Compound, Space group, System, Theory, Result
SrCaSi(001) slab, Pnma, "outermost layer Sr, subsurface Si, from the bulk band edges", r2SCAN, E_vac − E_CBM 1.8 eV
Nb2SiTe4, P21/c, "iodine substitutional on tellurium, Wyckoff site 4e at 0.12, 0.73, 0.88, growth conditions giving the lowest defect formation energy", r2SCAN+rVV10 with HSE06 band edges, formation energy with the Fermi level at midgap 1.52 eV